Calculated properties

| Compound | Space group | Case | experiment | Functional | Remark | Result |
|---|---|---|---|---|---|---|
| adsorbate-free Cu(111) | - | one impact of a neutral 50 eV Ar atom, incident along the normal, aimed at a point 0.1 Å from the middle of the widest gap between the top atoms, on a line that passes 1.36 Å from Cu at the top and 1.47 Å from Cu at the top, slab at 0 K, depths below the host's highest atom, negative above it | - | r²SCAN molecular dynamics | one trajectory, not a mean | kinetic energy of the projectile (at 22.7 fs) 26.50 eV; kinetic energy of the projectile (at 29.2 fs) 16.89 eV; kinetic energy of the projectile (at 90.4 fs) 0.15 eV; kinetic energy of the projectile (at 213.7 fs) 0.78 eV; kinetic energy of the projectile (at 301.7 fs) 2.88 eV; kinetic energy of the projectile (at 353 fs) 3.01 eV |
| zinc-blende gallium(III) arsenide | F-43m | P atom occupying a Ga lattice site (PGa), charge +2, no free-carrier scattering, 1e20 defects/cm³, 300 K, relaxation-time approximation | - | HSE06 (partly with r²SCAN force constants) + T-matrix and Boltzmann transport | the same calculation in r2SCAN missed its lab check on dopants that give free carriers; the defect's scattering is probably a little low | phonon frequency (below which 50% of the heat is carried) 1.5 THz; phonon mean free path (below which 50% of the heat is carried) 300 nm |
| gaseous Sc(vinyl)Cl2 | - | name: dichloro(vinyl)scandium | - | ωB97X-D3(BJ) | - | zero-point energy 1.174 eV; lowest harmonic wavenumber 29 cm-1; highest harmonic wavenumber 3217 cm-1 |
| gas-phase dissociative ionization e⁻ + ZrCl3(NHtBu) → ZrCl2(NHtBu)⁺ (rearranged) + Cl + 2 e⁻ | - | - | - | r²SCAN-D4//ωB97X-D3(BJ) | not checked against measurements | thermochemical threshold energy at 0 K 11.58 eV |
| m-zirconium oxide | - | N atom occupying an O lattice site (NO), charge -1, on the O site with 4 Zr at 2.15 to 2.27 Å, atom: O with 3 Zr at 2.05 to 2.14 Å, 4.3 Å from the defect | - | HSE06 ΔSCF on r²SCAN geometries | such values missed their lab check | core-level O 1s binding-energy shift (relative to the same site in the perfect crystal) -0.33 eV; core-level O 1s binding-energy shift (relative to the mean over O's sites in the perfect crystal) -0.58 eV |
| β-silicon nitride | - | N vacancy (VN), charge -3, on the N site with 3 Si at 1.73 to 1.74 Å, atom: N with 3 Si at 1.67 to 1.87 Å, 3.0 Å from the defect | - | r²SCAN ΔSCF | such values missed their lab check | core-level N 1s binding-energy shift (relative to the same site in the perfect crystal) -2.53 eV; core-level N 1s binding-energy shift (relative to the mean over N's sites in the perfect crystal) -2.42 eV; initial-state part of the N 1s shift (relative to the same site in the perfect crystal) -2.30 eV; final-state (screening) part of the N 1s shift (relative to the same site in the perfect crystal) -0.23 eV |
| gaseous Rh(EtCp)(CO)2 | - | name: dicarbonyl(ethylcyclopentadienyl)rhodium | - | binary-encounter-Bethe (BEB) theory on Hartree-Fock orbitals with an ωB97M-V threshold | not checked against measurements; Hartree-Fock's electronic state may differ from DFT's | electron-impact ionization rate coefficient (Maxwellian electrons, kT = 2 eV) 9e-16 m³/s; electron-impact ionization rate coefficient (Maxwellian electrons, kT = 3 eV) 5.6e-15 m³/s; electron-impact ionization rate coefficient (Maxwellian electrons, kT = 5 eV) 3.2e-14 m³/s; electron-impact ionization rate coefficient (Maxwellian electrons, kT = 10 eV) 1.6e-13 m³/s |
| hydroxylated α-Al2O3(0001) (15.3 bridging OH/nm²) | - | band of the Mo-O stretch of O bonded to Mo (one mode per cell) at the reacting site after the step O-H* + MoOCl4 → O-MoOCl3* + HCl, 1.4 nm² cell | - | rev-vdW-DF2 | the product may have lower forms | mean length of the stretching bonds 1.681 Å |
| titanium mononitride | Fm-3m | (501) surface, unreconstructed, vicinal to (100) | TiN (Fm-3m): work function 3.75 eV | RPBE on rescaled PBEsol geometries | not checked against measurements | work function 2.78 eV |
| gaseous Hf(NMe2)2(OMe) | - | name: bis(dimethylamido)(methoxo)hafnium | - | binary-encounter-Bethe (BEB) theory on Hartree-Fock orbitals with an ωB97M-V threshold | not checked against measurements; Hartree-Fock's electronic state may differ from DFT's | total electron-impact ionization cross section at 8 eV 0.737 Å²; total electron-impact ionization cross section at 10 eV 1.48 Å²; total electron-impact ionization cross section at 12 eV 2.51 Å²; total electron-impact ionization cross section at 15 eV 4.65 Å²; total electron-impact ionization cross section at 20 eV 9.50 Å²; total electron-impact ionization cross section at 30 eV 16.9 Å² |
| reaction B2* → 2 B* on Ni-terminated δ-Ni2Si(100) (axes b < a < c) | - | - | - | rev-vdW-DF2 | the saddle has no imaginary mode on a rigid slab; the surface itself rearranges | B-B distance in the transition state (breaking bond) 2.18 Å; net Bader charge on the adsorbate in the transition state -0.70 e; zero-point correction to the forward barrier -0.06 eV |
| 2H-MoSe2 (P63/mmc) containing 2.0×10²¹ cm⁻³ substitutional P_Se defects (6.25% of Se sites) | - | bulk layered crystal, periodic array of neutral dopants, at the undoped r2SCAN+rVV10 lattice, no spin-orbit coupling | - | r²SCAN on r²SCAN+rVV10 geometries | not checked against measurements; its carriers are neither clearly free nor bound; the valence band edge is ill-defined | shift on doping of the lowest level into which the valence band edge splits -0.478 eV; spectral weight of the lowest level into which the valence band edge splits 26 %; shift on doping of the second-lowest level into which the valence band edge splits 0.377 eV; spectral weight of the second-lowest level into which the valence band edge splits 70 % |
| Mo(CO)5(OH2) → Mo(CO)4(OH2) + CO (gas phase) | - | - | - | B2GP-PLYP-D3(BJ)//ωB97X-D3(BJ) | not checked against measurements | bond dissociation energy at 0 K 1.52 eV |
| gas-phase reaction CoCp(CO)2 + Si(NH2)4 → Co(NH2)(CO)2 + Si(NH2)3(cyclo[CHCHCHCHCH]) | - | second reactant: a molecular model of an amino group; surface modeled: silicon nitride | - | ωB97M-V//ωB97X-D3(BJ) | another of the model's groups binds in the highest saddle, which may lie too low | Eckart tunneling factor at the highest transition state (100 °C, triplet path) 1; Eckart tunneling factor at the highest transition state (200 °C, triplet path) 1; Eckart tunneling factor at the highest transition state (300 °C, triplet path) 1; Eckart tunneling factor at the highest transition state (400 °C, triplet path) 1 |
| SrTiO3-based perovskite alloy with 1 La on the Sr sublattice and 1 Al on the Ti sublattice per 4 formula units | - | lowest arrangement found, (110) film clamped to the lattice of SrRuO3, space group P1, pseudocubic axes a ≤ b | - | r²SCAN+rVV10 | not checked against measurements; for one orientation of the dopants; its symmetry isn't settled | lattice constant a 3.869 Å; lattice constant b 3.871 Å; lattice constant c 3.910 Å; volume per formula unit 58.54 Å³; mean bond angle at the anions that join octahedra 172.2 degrees; largest deviation of a cell angle from 90° 1.2 degrees |
| aqueous-phase reaction of [Cu(H2O)4]⁺ with CHO2⁻ giving [Cu(CHO2)(H2O)3] + H2O | - | ligand, in any protonation state: formate | - | r²SCAN-D4/SMD//B3LYP-D4 with 12 explicit outer waters | the same calculation in ωB97M-V/SMD missed its lab check; the method's mean absolute error on like measurements is 1.9 log units | log10 of the binding constant at 25 °C 2.2 |